DFT results

compound & system & functional & remark & result \\
\hline
Hg at the Σ7 symmetric tilt GB with (321) boundary plane and [1̄11] rotation axis in fcc Al & solute concentration at the boundary of 1 atom/1.19 nm² & r²SCAN & not checked against measurements & E(solute at its as-cleaved free-surface site) − E(solute on a substitutional site in bulk Al) -1.09 eV \\
Sn at the coincidence interface of Al(111) with Al2-terminated α-Al2O3(0001) & one solute atom per 0.83 nm², matched at 3:1 surface cells, rotated by 30°, Al2O3 strained by 2.8% and 2.8% & r²SCAN & not checked against measurements; an idealized interface, with no sites tried inside the Al2O3; the interface's composition is only metastable; the fracture surfaces are metastable; the host has moments that may be an artifact; the conductor would break within itself first & surface segregation energy, substitutional solute in bulk Al to the Al₂O₃ fracture surface, negative if bound -1.56 eV \\